Simulation summary

| Crystal | Symmetry | Theory | Result |
|---|---|---|---|
| Y4RhAg | F-43m | r2SCAN+rVV10 | ρ 6.21 g/cm^3; energy relative to the most stable decomposition products 0 meV/atom; cohesive energy 4.83 eV/atom; N(EF) 0.82 per eV per atom |
| YZn3 | Pnma | r²SCAN | ρ 6.56 g/cm^3; energy relative to the most stable decomposition products -5 meV/atom; cohesive energy 2.54 eV/atom; N(EF) 0.42 per eV per atom |
| LaMgRu | Cmce | r²SCAN | ρ 6.07 g/cm^3; energy relative to the most stable decomposition products -5 meV/atom; cohesive energy 4.22 eV/atom; N(EF) 0.67 per eV per atom |
| HoSbTe3 | R3m | r2SCAN+rVV10 | ρ 6.73 g/cm^3; energy relative to the most stable decomposition products 27 meV/atom |